Computed values

β-Si3N4(0001) with 6.0 OH and 6.0 NH per nm², etch step (*N)2(*NH)SiF + HF(g) + H2O(g) → (*N)2SiF2···*NH2 + H2O(g) (HF adding across the Si-N back bond (to *NH), with H2O as the proton's relay), 1.50 nm² cell
functional: r2SCAN+rVV10
remark: not checked against measurements; the surface is metastable, as it has a lower form
coadsorption energy E_coads of both reactant molecules (negative = bound): -1.20 eV
energy of the separated products relative to the separated reactants: 0.20 eV
E(adsorbed products) − E(separated reactants): -0.35 eV
E_des of the gaseous product: 0.55 eV

fluorinated wurtzite ZnO(10-10), with 11.9 F per nm², ligand transfer F* + SOCl2 → Cl* + SOFCl, which hands Cl to a top Zn atom (originally bonded to 4 F and 1 O), 1.34 nm² cell
functional: RPBE//r2SCAN+rVV10
remark: not checked against measurements; the product has a lower form; the surface is metastable, as it has a lower form
net reaction energy including product desorption, relative to the separated reactants: 1.12 eV
energy change on desorption of the gaseous product: -0.31 eV

zincblende GaAs in F-43m, N interstitial, charge 0, spin 1/2, about C2v symmetry, nucleus: Ga with 4 As at 2.43 to 2.45 Å, 5.8 Å from the atom with the most spin, mean of 4 alike
functional: DD-PBE0 on HSE06 geometries
net spin within the atom's Voronoi cell: 0.009 electrons

alpha-Al2O3, complex of an O interstitial and a Cl dopant on an O site, charge -1, atom: Cl with 4 Al at 2.12 to 2.44 Å and 6 O at 2.56 to 2.72 Å, part of the defect
functional: PBEsol ΔSCF on r2SCAN geometries
remark: such values missed their lab check, which had only other elements
Cl 2p core-level binding energy shift relative to substitutional Cl on the O site in charge state +1: -1.01 eV

Mo(110) (clean surface), reaction MoCl5 → MoCl4* + Cl* at a full inhibitor layer of bis(dimethylamino)dimethylsilane (bound by SiMe2(NMe2)2 → SiC6H17N2* + ½ H2; 2.0 per nm²), simulation cell cross-section 1.54 nm²
functional: rev-vdW-DF2//r2SCAN+rVV10
remark: not checked against measurements; from a constrained structure, not a true saddle; the inhibitors move aside, over an unknown barrier
ΔE‡ relative to the separated reactants: -4.98 eV

Ru(0001) (clean surface), reaction [C5H7O2]* + Ru(PhEt)(Et-chd) → [C5H7O2]Ru(PhEt)* + Et-chd (Ru(PhEt)(Et-chd) = (1-ethyl-1,4-cyclohexadiene)(ethylbenzene)ruthenium) at a full inhibitor layer of acetylacetone (enol) (bound by Hacac → C5H7O2* + ½ H2; 2.5 per nm²), A = 1.57 nm², P = 10 Pa
functional: transition-state theory on optB88-vdW//r2SCAN+rVV10
remark: not checked against measurements; from a constrained structure, not a true saddle; the constraint may raise the top; the true top may be higher; with estimated vibrations
kB T² d ln k/dT for the reaction from the adsorbed state at 250 °C: 2.52 eV
decadic logarithm of the rate coefficient in s⁻¹ for reaction out of the adsorbed state at 250 °C: -9.2
log10 of the probability of reaction per gas-surface collision at 250 °C: -17.5

Zn diffusion along the Σ7 (321)[-111] symmetric tilt grain boundary in fcc Al
functional: DFT-r2SCAN
remark: this method missed its lab check
activation enthalpy of diffusion in the [-111] direction, including any defect formation enthalpy: 1.00 eV
activation enthalpy of diffusion in the [1-45] direction, including any defect formation enthalpy: 1.04 eV
activation energy difference relative to bulk diffusion, along the easiest direction: -0.41 eV
lowest grain-boundary diffusion activation energy relative to bulk, including the segregation energy: -0.67 eV

gas-phase ion-pair formation e⁻ + BCl2(OiPr) → BCl(OiPr)⁺ + Cl⁻ + e⁻
functional: ωB97M-V//ωB97X-D3(BJ)
remark: not checked against measurements
thermochemical threshold at 0 K: 7.78 eV

the gas-phase reaction InMe2Ph → InMe2 + Ph
functional: a collision-limit estimate on CCSD(T)//PBE0-D3(BJ)
remark: not checked against measurements
upper limit of log10 k∞ (k∞ in s⁻¹) at 200 °C: -15.5
upper limit of log10 k∞ (k∞ in s⁻¹) at 300 °C: -9.4
upper limit of log10 k∞ (k∞ in s⁻¹) at 400 °C: -5.1

additional H2O unit in noncrystalline In2O3 (present as the molecule or as two hydroxyl species), at a site beside a void where it rests at charge 0 as two hydroxyls, with O bonded to In at 2.16 Å, In at 2.29 Å, In at 2.31 Å, and O bonded to In at 2.12 Å, In at 2.24 Å, In at 2.63 Å
functional: HISS
remark: a learned potential made the glass; not checked against measurements, and a related check on crystals missed; one site in one model
energy of two hydroxyls relative to the intact molecule: -0.76 eV

gas-phase dissociative ionization e⁻ + W(vinyl)F5 → WF5⁺ + C2H3 + 2 e⁻
functional: r2SCAN-D4//ωB97X-D3(BJ)
remark: not checked against measurements
thermochemical threshold at 0 K: 11.25 eV

second transition state of attack by aqueous HF with H3O⁺ on the SnO2 model cluster Sn(OH)2F-OSn(OH)3 (Sn–O cleavage pathway), 3 further explicit waters, etchant at 1 mol/L, its parts already together, a path on which the metal first binds the new group; at this point: 2 H transfers
functional: ωB97M-V/SMD//B3LYP-D4
Wiberg bond index of the Sn–O bond to the leaving group: 0.25
intrinsic atomic orbital partial charge on the central tin atom: 2.05 e
q_IAO(leaving O): -0.73 e